Calculated properties

crystal & space group & case & theory & remark & result \\
\hline
bare hexagonal La2O3(0001) & - & Cl atom (bonded to 2 La of the surface) of reacted SiHCl3 (split into Cl2HSi (on La and O) and Cl (on La)), coverage 0.83 per nm² & HSE06 ΔSCF on r2SCAN+rVV10 geometries & not checked against measurements; other products may be lower; a little less sure, as it converged slowly & Cl 2p3/2 binding energy shift relative to Cl bonded to Si in gas-phase SiHCl3 -4.19 eV \\
copper (Cu) & Fm-3m & (100) cleavage with Se replacing Cu atoms at the fracture plane, 3.92 Se per nm² or 1 per 4 primitive cells of the plane, neutral cell, cut between atomic planes 1.79 Å apart & r2SCAN+rVV10 on r2SCAN geometries & not checked against measurements & Griffith work of fracture after relaxation (both fracture surfaces together) 2.88 J/m2 \\
zinc cluster (n = 6) on a monolayer MoTe2 support & - & unreacted with the surface & HSE06+D3(BJ)//r2SCAN+rVV10 & the same calculation in r2SCAN+rVV10 missed its lab check; a larger cell may hold a lower, longer shape & energy change on going from the flat-lying to the heaped or upright form 0.13 eV \\
short-circuited Mo(110)/HfO2(001)/Mo(110) capacitor with a polar Pca2_1 film & - & 8 cation planes thick, bcc Mo strained to fit the film, abrupt single-domain model, polarization counted from cubic fluorite, with 1 O removed for each outermost cation at its top interface, polarized toward the top interface, planes counted from the interface that the polarization points away from & r2SCAN+rVV10 & not checked against measurements & layer-resolved density of states at E_F for cation layer 7 0.053 per eV per cation; layer-resolved density of states at E_F for cation layer 8 0.38 per eV per cation \\
Si-C bond-breaking step in wet etching of low-k OSG (modeled by the SiF3-CH3 cluster) by aqueous F⁻ & - & 6 further explicit waters, etchant at 1 mol/L, associative path & PBE0-D3(BJ)/SMD//B3LYP-D4 & this method missed its lab check; the change with temperature is unreliable & log10 of the Eyring rate constant per bond (s⁻¹) at 80 °C and 1 M etchant -6.0 \\
non-crystalline Ga2O3 & - & reaction Ga-O + HF → Ga-F + H-O of one molecule with one Ga-O bond, at one 1.84 Å bond picked for a low transition state, with the attacked Ga bonded to 4 O, and the leaving O to 3 Ga at angles of 94° and 118° to the bond & transition-state theory on r2SCAN+rVV10 & not checked against measurements; a learned potential made the glass; the search is unsure in glasses with a metal; the attacked bond doesn't fully break; no tunnelling or back reaction & log10 of the reaction rate constant k in s⁻¹ at 400 °C, starting from the molecular precursor state beside the bond 12.0; log₁₀ of the pseudo-first-order rate constant per bond in s⁻¹, in equilibrium with gas at 1 bar and 400 °C 8.5; log10 of the reaction rate constant k in s⁻¹ at 900 °C, starting from the molecular precursor state beside the bond 12.3; log₁₀ of the pseudo-first-order rate constant per bond in s⁻¹, in equilibrium with gas at 1 bar and 900 °C 7.2 \\
Ti(CH3)Cl3 + HCOOH → Ti(HCOO)Cl3 + CH4 (gas-phase protonolysis) & - & - & r2SCAN-D4//ωB97X-D3(BJ) & the same calculation in ωB97M-V missed its lab check on transition metals' reaction enthalpies & ΔH_rxn at 298 K -148.9 kJ mol⁻¹ \\
zinc telluride (ZnTe) & - & Te vacancy, charge +2 & r2SCAN + T-matrix & not checked against measurements; the defect's scattering is probably a little low; a charged defect's resonance can depend on the cell's size; a lower structure may have been missed; this charge state may not be the stable one & minimum resonant phonon-scattering frequency, sharp or broad, from the phase shifts δ(ω) 2.5 THz \\
reaction Si2H6* → 2 SiH3* on Ni/Si-terminated NiSi(010) (axes b < a < c) & - & - & harmonic transition-state theory on optB88-vdW//rev-vdW-DF2 & the same calculation in rev-vdW-DF2 missed its lab check on barriers; a pose with a barely broken bond is lower & 300 °C reverse rate constant per site at unit coverages, log10(k/s⁻¹) 5.7 \\
antipolar orthorhombic (Pbca) HfO2 with S on 1.56% of the anion sites & - & stress-free, Hf32O63S cell & DFT (PBEsol) & not checked against measurements & min(a_pc, b_pc, c_pc) 5.009 angstrom; second-longest pseudocubic lattice parameter 5.054 angstrom; maximum pseudocubic lattice parameter 5.236 angstrom \\
bare Si(100) p(2x2) slab with tilted dimers & - & one impact of a neutral 25 eV Kr atom, incident along the normal, aimed at a point 0.1 Å from the highest Si atom, on a line that passes 0.10 Å from Si at the top and 1.82 Å from Si 1.4 Å below the top, slab at 0 K, depths below the host's highest atom, negative above it & r2SCAN molecular dynamics & one trajectory, not a mean & E_kin of the projectile at 1.3 fs 24.99 eV; E_kin of the projectile at 9.9 fs 24.83 eV; E_kin of the projectile at 18.5 fs 23.99 eV; E_kin of the projectile at 27.4 fs 21.58 eV; E_kin of the projectile at 37.3 fs 13.31 eV; E_kin of the projectile at 51.5 fs 6.07 eV \\
monoclinic HfO2 & P21/c & Lu on Hf's site next to Zr on Hf's site, charge 0, spin 1/2, about C1 symmetry, nucleus: Lu with 7 O at 2.14 to 2.33 Å, part of the defect, 2.25 Å from the atom with the most spin & PBEsol on HSE06 geometries & the isotropic part lacks core polarization & ¹⁷⁵Lu isotropic hyperfine parameter a -19.5 MHz; anisotropic ¹⁷⁵Lu hyperfine constant b (A∥ = a + 2b) 2.35 MHz \\
Ni(CO)4 adsorbed on I-precovered (5.2 nm⁻²) Si-terminated NiSi2(111) & - & 1.15 nm² cell & RPBE//rev-vdW-DF2 & the same calculation in rev-vdW-DF2 missed its lab check on clean surfaces & adsorbate binding energy (negative = attractive) 0.31 eV; E_ads − E_ads(clean surface), positive if weaker 0.11 eV \\
bare w-ZnO(10-10) & - & ordered monolayer of the phosphonic acid C11H26NO3P (R-PO(OH)2 → RPO3H* + H*, R = 11-aminoundecyl, H* on a surface anion), 2.39 molecules per nm², 2 per cell & rev-vdW-DF2 & this kind of calculation missed its lab check; such changes were mostly too negative; protons moved, so the layer isn't quite the equation's product & coating-induced vacuum level shift without band bending -0.10 eV \\
Al3Ni2 & P-3m1 & vacancy-mediated migration of Nb, on Al's site, paired with a vacancy of Al & r2SCAN meta-GGA & not checked against measurements; a structure wasn't relaxed in its final electronic state; an upper bound; activation energies built on it missed their lab check & in-plane migration barrier, (001) plane 1.00 eV; upper bound on the migration barrier for three-dimensional diffusion 1.28 eV; peak energy of the highest impurity–vacancy exchange step, measured from the most strongly bound impurity–vacancy pair 0.76 eV \\
Cl-doped ZnSe (F-43m, 6.25% of Se sites substituted, 1.4×10²¹ cm⁻³) & - & periodic array of neutral dopants, at the undoped r2SCAN lattice, no spin-orbit coupling & LAK on r2SCAN geometries & the same calculation in HSE06 missed its lab check & Burstein–Moss shift ΔE_BM (undoped host, rigid bands, same electron concentration) 1.385 eV; m*_e,opt of the undoped host in the RBA at matched carrier density 0.412 m0; unscreened plasmon energy of the undoped host at matched electron density in the rigid-band approximation (RBA) 2.14 eV \\
Al(CH3)ClI* → Al(CH3)I* + Cl* on the Al-terminated D0₂₃ ZrAl3(110) surface & - & - & RPBE//rev-vdW-DF2 & - & forward barrier E_a,fwd, referenced to the adsorbed reactant 0.09 eV; energy of the activated complex relative to the reactant in the gas phase -1.03 eV \\
bare (111)-oriented palladium surface & - & N atom (bonded to 2 C, and to Pd of the surface) of intact adsorbed pyridine, coverage 0.95 per nm² & r2SCAN+rVV10 & - & d(N–C) 1.38 angstrom; d(N–Pd_surf) 2.14 angstrom; height z (z = 0 at the top heavy atom of the adsorbate-free surface) 2.1 angstrom \\
interstitial H defect near the a-SiO2/β-Ga2O3 interface with (010) orientation & - & 1.6 Å into the amorphous SiO2 from interface 2, bonded to 1 O at charge +1, bonded to 1 Ga at charge -1 & HSE06 hybrid DFT & one site in one model; the H stays a proton, with its electrons on the stack's own atoms & M_tot (spin) for charge state 0 1 μB; shortest bond length of the H atom, to O, charge state 0 0.984 angstrom; intrinsic atomic orbital charge, H atom, q = 0 0.40 e; largest Hirshfeld-projected spin on any one atom, an Ga atom, charge state 0 0.38 μB \\
a shorted capacitor of polar (Pca21) HfO2 (001) between W(110) electrodes & - & 8 cation planes thick, bcc W strained to fit the film, abrupt single-domain model, polarization counted from cubic fluorite, with 1/2 O added for each outermost cation at its top interface, polarized away from the top interface, planes counted from the interface that the polarization points away from & r2SCAN+rVV10 & not checked against measurements & average Bader charge of the cations in cation plane 1 2.58 e; average Bader charge of the cations in cation plane 2 2.66 e; average Bader charge of the cations in cation plane 3 2.66 e; average Bader charge of the cations in cation plane 4 2.66 e; average Bader charge of the cations in cation plane 5 2.66 e; average Bader charge of the cations in cation plane 6 2.66 e \\
free monolayer of h-BN & - & one impact of a neutral 25 eV Xe atom, incident along the normal, aimed at a point 0.1 Å from the highest B atom, on a line that passes 0.10 Å from B at the top and 1.38 Å from N at the top, slab at 0 K, at the moment of the greatest force on the projectile & r2SCAN molecular dynamics & one trajectory, not a mean & total force on the impinging particle 18.3 eV/Å; projectile–B nearest-neighbor distance 1.88 angstrom; projectile depth coordinate measured from the host's highest atom (positive into the solid) -1.53 angstrom; projectile kinetic energy E_k 12.62 eV \\
TiSi2 & Fddd & Sc migration by the vacancy mechanism, on Ti's site, paired with a vacancy of Ti, axes a < b < c & PBEsol on r2SCAN geometries & not checked against measurements; an upper bound; activation energies built on it missed their lab check & migration energy along [101] 3.95 eV; upper bound on the migration barrier for three-dimensional diffusion 4.00 eV; peak energy of the highest impurity–vacancy exchange step, measured from the most strongly bound impurity–vacancy pair 3.78 eV \\
amorphous indium-zinc oxide (2:1 In:Zn) & - & O atom (bonded to 4 In; 2.76 Å from the defect) (the higher in shift of 2 such) at an O vacancy (charge +2; the missing O was bonded to 4 In; nearest metals In at 2.3 Å, In at 2.4 Å, In at 2.5 Å, In at 2.8 Å and Zn at 3.4 Å) & r2SCAN meta-GGA & not checked against measurements; a learned potential made the glass; without the cell's charged background, about 0.2 eV higher per unit of positive charge; with the core hole its sign may differ & O 1s binding energy shift in the initial-state approximation, relative to the O mean in the pristine film 0.62 eV; O 1s binding energy shift in the initial-state approximation, relative to the same atom without the defect 0.44 eV \\
Al hopping along the coincidence-site interface of Rh(111) with Si-terminated cubic 3C-SiC(111) & - & matched at 4:3 surface cells, rotated by 30°, SiC strained by 0.7% and 0.7% & RPBE & the same calculation in r2SCAN missed its lab check; an idealized interface & Q along [-101] (formation + migration) 2.78 eV; Q along [1-21] (formation + migration) 2.78 eV; activation energy in the easiest direction minus the bulk value -0.43 eV; effective boundary activation energy with segregation, Q_gb + E_seg, minus the bulk activation energy (lowest-Q direction) -0.50 eV \\
ruthenium monosilicide (RuSi) & Pm-3m & B–vacancy defect pair (B_i–v_Ru) & r2SCAN meta-GGA & - & relaxation volume V_rel calculated with a supercell of 216 lattice sites 5.1 Å3; distance from the point-defect atom to the closest silicon atom 1.84 angstrom; distance from the B defect atom to the center of the vacant site 1.91 angstrom; Bader charge of the B defect atom -1.63 e \\
amorphous In-Ga oxide (In:Ga = 3:1) & - & O atom (bonded to 3 In and 1 Ga; to 4 In without the defect; 2.54 Å from the defect) at interstitial H (charge -1; as H on metal; nearest metals In at 1.8 Å, In at 1.9 Å, Ga at 2.8 Å, In at 3.1 Å and In at 3.4 Å) & HSE06 on r2SCAN geometries & such values missed their lab check; a learned potential made the glass; usually not the lowest form at this charge & ¹⁷O quadrupole coupling C_Q (eQV_zz/h) -3.70 MHz \\
additional Ar atom in a-TaN & - & in one cell, at the most stable site, with nearby atoms N 2.54, N 2.68, Ta 2.75, Ta 2.76, N 2.81, Ta 2.83, N 2.84, N 2.85, Ta 2.86, N 2.91, Ta 3.25, Ta 3.26, Ta 3.37, Ta 3.45, Ta 3.48 Å away & r2SCAN meta-GGA & a learned potential made the glass & net Bader charge of the argon atom -0.13 e; estimated partial volume per Ar atom 9.8 Å3; Δr_max over all host atoms (found for N) 0.25 angstrom \\
bare (111)-oriented platinum surface & - & ordered monolayer of the carboxylic acid C19H38O2 (R-COOH → RCOO* + ½ H2, R = octadecyl), 5 molecules per nm², 1 per cell & rev-vdW-DF2 & - & number of gauche torsions along the tails, N_g 0 per cell; mean molecule–substrate bond count 2 per molecule; average length of the bonds between the molecule's oxygen and surface platinum 2.12 angstrom \\
2H-tungsten diselenide & P63/mmc & Re atom occupying a W lattice site (Re_W), net spin 0 μB at charge +1 and 1 μB at charge 0 & DD-r2SCAN & such values missed their lab check & lattice relaxation energy in charge state +1, starting from the relaxed structure of charge state 0 0.26 eV; electron–phonon coupling strength (Huang–Rhys factor) in charge state +1, from the geometry of charge state 0 18; effective phonon energy ħΩ in charge state +1, along the +1/0 configuration coordinate 15 meV; effective phonon energy ħΩ in charge state 0, along the +1/0 configuration coordinate 14 meV; luminescence band width at 0 K for capture of a hole by the defect with charge 0 0.15 eV \\
amorphous indium-gallium oxide (1:2 In:Ga) & - & O atom (neighbours Ga at 1.82 Å (which has 4 O), In at 2.21 Å (7 O), In at 2.22 Å (5 O); 2.97 Å from the defect) at an O vacancy (charge 0; the missing O was bonded to 1 In and 2 Ga; nearest metals In at 1.7 Å, Ga at 1.8 Å, Ga at 2.8 Å, Ga at 3.1 Å and In at 3.3 Å) & r2SCAN meta-GGA & not checked against measurements; a learned potential made the glass; includes a lasting rearrangement of the glass; with the core hole its sign may differ & O 1s binding energy shift in the initial-state approximation, relative to the O mean in the pristine film -0.66 eV; O 1s binding energy shift in the initial-state approximation, relative to the same atom without the defect -0.45 eV \\
gaseous AlBr2 & - & name: aluminium dibromide & binary-encounter-Bethe (BEB) theory on G0W0 levels//ωB97X-D3(BJ) & not checked against measurements & peak position of the electron-impact ionization cross section 56 eV \\
germanium (Ge) & - & Bi–Bi defect pair (Bi_Ge–Bi_Ge), at the measured lattice, charge 0, atom: Ge with 3 Ge at 2.42 to 2.48 Å and 1 Bi at 2.66 Å, 2.7 Å from the defect & r2SCAN meta-GGA & - & net Bader charge on Ge in the ground state -0.07 e; Δq_Bader(Ge) relative to the pristine bulk -0.07 e \\